Simulation summary

We ran Monte Carlo on r²SCAN's valleys on BeAl$_2$Se$_4$ (I$\bar{4}$2m) (bands: r2scan, direction: fastest, kelvin: 300, field: 100, length: 50) and found that its electron drift mobility in the field direction from Monte Carlo simulation is 250 cm² V⁻¹ s⁻¹.
We ran ensemble Monte Carlo (on r²SCAN's valleys corrected by HSE06) on AgMgBe$_2$AlTe$_5$ (P1) (bands: hse06, direction: fastest, kelvin: 300, field: 100, length: 50) and found that its electron drift mobility in the field direction from Monte Carlo simulation is 140 cm² V⁻¹ s⁻¹.
When LiGa$_2$AlAs$_2$Te$_2$ (Pmc2$_1$) (bands: hse06, direction: fastest, kelvin: 300, field: 100, length: 50) is calculated with ensemble Monte Carlo (on r²SCAN's valleys corrected by HSE06), the electron drift mobility in the field direction from Monte Carlo simulation is 1400 cm² V⁻¹ s⁻¹.
We ran ensemble Monte Carlo (on r²SCAN's valleys corrected by HSE06) on AgMgBeAlTe$_4$ (I$\bar{4}$) (bands: hse06, direction: fastest, kelvin: 300, field: 100, length: 50) and found that its electron drift mobility in the field direction from Monte Carlo simulation is 310 cm² V⁻¹ s⁻¹.